DFT results

With VASP (PBEsol with hybrid band edges), we obtain for Ge grown at 600 °C and doped with Ga to 10^19 cm⁻³ a log10 of the holes per cm³ of 19.00 and a supersaturation of -0.612 eV.